First-principles data

r2SCAN-D4//ωB97X-D3(BJ) gives the gas-phase dissociative ionization e⁻ + Mo(MeCp) → Mo + MeCp⁺ + 2 e⁻ (remark: not checked against measurements; a ground state's spin is unsure) a thermochemical threshold at 0 K of 9.82 eV. r2SCAN predicts that a-In-Ga-Zn-O (In:Ga:Zn = 1:1:4) containing an H_i defect (remark: a learned potential made the glass; not checked against measurements; the RPA puts such levels lower in energy) has a standard deviation over sites of the (+1/-1) transition level (only hydride configurations counted for charge -1) of 0.15 eV.